r2SCAN+rVV10 run on CsI3 (201) in Pnma finished: surface energy γ = 0.21 J/m^2
DFT (r2SCAN) run on DyTaN2 (102) in Pnma finished: surface energy γ = 2.17 J/m^2